Computed values

hydrogen interstitial defect in amorphous In-Ga-Zn oxide of metal composition In:Ga:Zn = 4:2:3, mean value over the sites by DD-PBE0 + transition-state theory with r²SCAN prefactors (remark: a learned potential made the glass; not checked against measurements; only 10 of 24 sites gave a value; a larger cell would probably lower r2SCAN's barrier at most sites) → log10 of the lowest-barrier hop's rate per second (charge -1, from H on metal to a hydroxyl, at 100 °C) -1.7, log10 of the lowest-barrier hop's rate per second (charge -1, from H on metal to a hydroxyl, at 250 °C) 2.5, log10 of the lowest-barrier hop's rate per second (charge -1, from H on metal to a hydroxyl, at 400 °C) 5.0
amorphous In-Ga-O (In:Ga = 3:1) containing one interstitial H<sub>2</sub> molecule, mean over sites next to voids by DD-PBE0 + transition-state theory with r²SCAN prefactors (remark: a learned potential made the glass; not checked against measurements) → log10 of the lowest-barrier hop's rate per second (charge 0, from H2 to one H on metal and a hydroxyl, at 100 °C) 5.4, log10 of the lowest-barrier hop's rate per second (charge 0, from H2 to one H on metal and a hydroxyl, at 250 °C) 7.4, log10 of the lowest-barrier hop's rate per second (charge 0, from H2 to one H on metal and a hydroxyl, at 400 °C) 8.5
amorphous In-Zn-O (In:Zn = 2:1) containing one interstitial H<sub>2</sub> molecule, mean over sites next to voids by DD-PBE0 + transition-state theory with r²SCAN prefactors (remark: a learned potential made the glass; not checked against measurements; only 4 of 8 sites gave a value) → log10 of the lowest-barrier hop's rate per second (charge 0, H2 moves to another place, at 100 °C) 0.3, log10 of the lowest-barrier hop's rate per second (charge 0, H2 moves to another place, at 250 °C) 3.7, log10 of the lowest-barrier hop's rate per second (charge 0, H2 moves to another place, at 400 °C) 5.6
single hydrogen atom at an oxygen vacancy site in amorphous In-Ga-Zn oxide, cation ratio In:Ga:Zn = 2:1:2, mean value over the sites by HSE06 + transition-state theory with r²SCAN prefactors (remark: a learned potential made the glass; not checked against measurements; in r2SCAN it would probably ionise first at some sites) → log10 of the lowest-barrier hop's rate per second (charge +1, from H on metal to a hydroxyl, at 100 °C) -2.8, log10 of the lowest-barrier hop's rate per second (charge +1, from H on metal to a hydroxyl, at 250 °C) 1.7, log10 of the lowest-barrier hop's rate per second (charge +1, from H on metal to a hydroxyl, at 400 °C) 4.3
vacant O site in amorphous In–Zn oxide (In:Zn = 1:3), mean value over the sites by HSE06 (relaxed in HSE06) + transition-state theory with r²SCAN prefactors (remark: a learned potential made the glass; not checked against measurements) → log10 of the lowest-barrier hop's rate per second (charge +2, the vacancy moves, at 100 °C) 5.3, log10 of the lowest-barrier hop's rate per second (charge +2, the vacancy moves, at 250 °C) 7.6, log10 of the lowest-barrier hop's rate per second (charge +2, the vacancy moves, at 400 °C) 8.8
O vacancy holding one H in amorphous Ga-Zn oxide (Ga:Zn = 5:1), mean value over the sites by r²SCAN + transition-state theory (remark: a learned potential made the glass; not checked against measurements) → log10 of the lowest-barrier hop's rate per second (charge +1, from H on metal to a hydroxyl, at 100 °C) -2.2, log10 of the lowest-barrier hop's rate per second (charge +1, from H on metal to a hydroxyl, at 250 °C) 2.2, log10 of the lowest-barrier hop's rate per second (charge +1, from H on metal to a hydroxyl, at 400 °C) 4.6
an O vacancy in amorphous In-Ga-Zn oxide (In:Ga:Zn = 1:4:1), mean over sites by HSE06 + transition-state theory with r²SCAN prefactors (remark: a learned potential made the glass; not checked against measurements) → log10 of the lowest-barrier hop's rate per second (charge +2, the vacancy moves, at 100 °C) 3.2, log10 of the lowest-barrier hop's rate per second (charge +2, the vacancy moves, at 250 °C) 6.1, log10 of the lowest-barrier hop's rate per second (charge +2, the vacancy moves, at 400 °C) 7.7
hydrogen interstitial defect in amorphous In-Ga-Zn oxide of metal composition In:Ga:Zn = 1:2:1, mean value over the sites by HSE06 + transition-state theory with r²SCAN prefactors (remark: a learned potential made the glass; not checked against measurements; only 14 of 32 sites gave a value; in r2SCAN it would probably ionise first at some sites; a larger cell would probably lower r2SCAN's barrier at some sites) → log10 of the lowest-barrier hop's rate per second (charge -1, from H on metal to a hydroxyl, at 100 °C) -1.8, log10 of the lowest-barrier hop's rate per second (charge -1, from H on metal to a hydroxyl, at 250 °C) 2.5, log10 of the lowest-barrier hop's rate per second (charge -1, from H on metal to a hydroxyl, at 400 °C) 4.9
vacant O site in amorphous In–Zn oxide (In:Zn = 1:5), mean value over the sites by HISS + transition-state theory with r²SCAN prefactors (remark: a learned potential made the glass; not checked against measurements; only 5 of 24 sites gave a value; in r2SCAN it would probably ionise first at most sites; a larger cell would probably lower r2SCAN's barrier at most sites) → log10 of the lowest-barrier hop's rate per second (charge 0, the vacancy moves, at 100 °C) -5.6, log10 of the lowest-barrier hop's rate per second (charge 0, the vacancy moves, at 250 °C) -0.1, log10 of the lowest-barrier hop's rate per second (charge 0, the vacancy moves, at 400 °C) 3.0
H<sub>2</sub> as a molecular interstitial in a low-density model of amorphous InGaZnO<sub>4</sub> at 5.53 g/cm³, mean over sites next to voids by HSE06 (relaxed in HSE06) + transition-state theory with r²SCAN prefactors (remark: a learned potential made the glass; not checked against measurements) → log10 of the lowest-barrier hop's rate per second (charge 0, H2 moves to another place, at 100 °C) 3.4, log10 of the lowest-barrier hop's rate per second (charge 0, H2 moves to another place, at 250 °C) 5.8, log10 of the lowest-barrier hop's rate per second (charge 0, H2 moves to another place, at 400 °C) 7.1
two H sitting in one O vacancy of amorphous Ga-Zn oxide having Ga:Zn = 1:2, mean value over the sites by r²SCAN + transition-state theory (remark: a learned potential made the glass; not checked against measurements) → log10 of the lowest-barrier hop's rate per second (charge 0, H moves among the metals, at 100 °C) 5.6, log10 of the lowest-barrier hop's rate per second (charge 0, H moves among the metals, at 250 °C) 7.8, log10 of the lowest-barrier hop's rate per second (charge 0, H moves among the metals, at 400 °C) 9.0
an O vacancy holding one H in amorphous Ga-Zn oxide (Ga:Zn = 1:1), mean over sites by r²SCAN + transition-state theory (remark: a learned potential made the glass; not checked against measurements) → log10 of the lowest-barrier hop's rate per second (charge +1, from H on metal to a hydroxyl, at 100 °C) -3.9, log10 of the lowest-barrier hop's rate per second (charge +1, from H on metal to a hydroxyl, at 250 °C) 1.0, log10 of the lowest-barrier hop's rate per second (charge +1, from H on metal to a hydroxyl, at 400 °C) 3.8